Compound & Symmetry & System & Functional & Mean atomic volume [Å^3/atom] \\
\hline
Hg₃S₂Te & C2 & +2.4% biaxial strain in the (100) plane & PBE+D3 & 27.5 \\
Ge₅Sn₃ & P3m1 & - & GFN1-xTB (tight binding) & 27.3 \\